According to r²SCAN, ScSe2Tl (#166) (temperature: 600, carriers: electrons, doping: 19) has a second-best-axis μ_n at 600 K computed with AMSET of 4 cm²/Vs, a polar optical phonon (POP) fraction of intrinsic electron scattering at 600 K of 93 %, a polar optical phonon scattering rate of electrons in the pure crystal at 600 K of 371.1 per ps, a μ_e (n = 10¹⁹ cm⁻³, 600 K, AMSET) of 3 cm²/Vs, an AMSET n-type conductivity at 600 K for n = 10¹⁹ cm⁻³ of 5.00 S/cm and a deformation potential Ξ of the conduction band of 1.6 eV.